Calculations on the reaction O-Ge(OEt)3* + Se(SiMe3)2 → O-Ge(OEt)2(Se(SiMe3))* + SiMe3(OEt) (ligand swap with a co-reactant; following O-H* + Ge(OEt)4 → O-Ge(OEt)3* + EtOH; the grafted Ge is bonded to one O of the surface) on low-cristobalite SiO2(101) carrying 4.9 single (Q³) SiOH groups per 100 Å² (1.63 nm² cell) with r²SCAN+rVV10 yield a ZPE correction to the activation energy relative to the adsorbed state of -0.03 eV, a change in zero-point energy from the separated reactants to the transition state of -0.03 eV, a ZPE(adsorbed pre-reaction complex) − ZPE(separated reactants) of 0.00 eV and a vibrational zero-point energy of the separated products relative to the separated reactants of 0.00 eV.